Computed values

Calculations on HgBiSb (C2/m) with r2SCAN+rVV10 yield a signed spin polarisation of the current (majority +, minority −) of 0.00 %, a v_F (rms) of 9.96 10⁵ m/s, a smallest principal value of the plasma frequency tensor of 3.07 eV, a resistivity–MFP product of 24.6 10⁻¹⁶ Ω m², a ρλ along the best axis of 13.9 10⁻¹⁶ Ω m² and a ρ_0λ along the worst transport axis of 44.2 10⁻¹⁶ Ω m².
With r²SCAN, we obtain for orthorhombic PtGe a signed spin polarisation of the current (majority +, minority −) of 0.00 %, a smallest principal value of the plasma frequency tensor of 4.29 eV, a highest Drude plasma frequency along any direction of 4.94 eV, a resistivity–MFP product of 18.4 10⁻¹⁶ Ω m², a ρλ along the best axis of 16.3 10⁻¹⁶ Ω m² and a ρ_0λ along the worst transport axis of 20.7 10⁻¹⁶ Ω m².
Calculations on SrNi2Ge (P63/mmc, No. 194) with r²SCAN yield a signed spin polarisation of the current (majority +, minority −) of 0.00 %, a smallest principal value of the plasma frequency tensor of 1.55 eV, a highest Drude plasma frequency along any direction of 6.33 eV, a resistivity–MFP product of 11.2 10⁻¹⁶ Ω m², a ρλ along the best axis of 7.8 10⁻¹⁶ Ω m² and a ρ_0λ along the worst transport axis of 98.2 10⁻¹⁶ Ω m².
Calculations on LuTaB4 (P6/mmm, No. 191) with r²SCAN yield a signed spin polarisation of the current (majority +, minority −) of 0.00 %, a smallest principal value of the plasma frequency tensor of 3.73 eV, a highest Drude plasma frequency along any direction of 5.12 eV, a resistivity–MFP product of 18.4 10⁻¹⁶ Ω m², a ρλ along the best axis of 15.4 10⁻¹⁶ Ω m² and a ρ_0λ along the worst transport axis of 29.7 10⁻¹⁶ Ω m².
With r²SCAN, we obtain for LuPt2Ga2 (P-3m1, No. 164) a signed spin polarisation of the current (majority +, minority −) of 0.00 %, a smallest principal value of the plasma frequency tensor of 4.66 eV, a highest Drude plasma frequency along any direction of 6.26 eV, a resistivity–MFP product of 16.2 10⁻¹⁶ Ω m², a ρλ along the best axis of 11.2 10⁻¹⁶ Ω m² and a ρ_0λ along the worst transport axis of 20.8 10⁻¹⁶ Ω m².
With r²SCAN, we obtain for Cu3GaS4 (Pmn21) a signed spin polarisation of the current (majority +, minority −) of 0.00 %, a smallest principal value of the plasma frequency tensor of 2.46 eV, a highest Drude plasma frequency along any direction of 3.32 eV, a resistivity–MFP product of 18.2 10⁻¹⁶ Ω m², a ρλ along the best axis of 14.0 10⁻¹⁶ Ω m² and a ρ_0λ along the worst transport axis of 26.1 10⁻¹⁶ Ω m².
With r2SCAN+rVV10, we obtain for IrGe2 (Cmce, No. 64) a signed spin polarisation of the current (majority +, minority −) of 0.00 %, a v_F (rms) of 7.06 10⁵ m/s, a smallest principal value of the plasma frequency tensor of 3.18 eV, a resistivity–MFP product of 14.7 10⁻¹⁶ Ω m², a ρλ along the best axis of 11.7 10⁻¹⁶ Ω m² and a ρ_0λ along the worst transport axis of 30.5 10⁻¹⁶ Ω m².
Calculations on MgCu4As2 (P42/mnm, No. 136) with r²SCAN yield a signed spin polarisation of the current (majority +, minority −) of 0.00 %, a smallest principal value of the plasma frequency tensor of 2.54 eV, a highest Drude plasma frequency along any direction of 4.13 eV, a resistivity–MFP product of 30.9 10⁻¹⁶ Ω m², a ρλ along the best axis of 18.4 10⁻¹⁶ Ω m² and a ρ_0λ along the worst transport axis of 47.0 10⁻¹⁶ Ω m².